DFT results

ωB97M-V//ωB97X-D3(BJ) gives the gas-phase dissociative electron attachment e⁻ + GeCl(NMe2) → GeCl⁻ + NMe2 (remark: not checked against measurements) a thermochemical reaction threshold ΔE(0 K) of 2.05 eV. CCSD(T)//ωB97X-D3(BJ) gives dissociative electron attachment to gas-phase Cu(NH$_2$) giving NH$_2$⁻ and Cu (remark: not checked against measurements) a thermochemical reaction threshold ΔE(0 K) of 1.93 eV. HSE06 ΔSCF on r2SCAN+rVV10 geometries gives an F atom (bonded to Zr of the surface; F-surface Zr 2.20 Å) of reacted NF3 (split into NO (with O from the slab, with no bond to the surface) and 3 × F (on Zr)) on hydroxylated monoclinic ZrO$_2$($\bar{1}$11) surface (4.5 bridging OH/nm²) (adsorption density 0.75 nm⁻²) (remark: not checked against measurements; other products may be lower; less sure, as electrons probably drifted into a level that the hole pulls down) a F 1s BE shift (reference: F attached to N in NF$_3$ vapor) of -6.11 eV. TASK gives Si dangling bond back-bonded to two Si and one O near the interface of the Al$_2$O$_3$/SiO$_2$/Si(001) stack (depth 0.6 Å in the Si, upper (001) face against SiO$_2$, interface 1) (remark: one site in one model; the same calculation in HSE06 failed its lab check) an energy of the 0/-1 charge transition level above the valence-band maximum of silicon of 0.96 eV.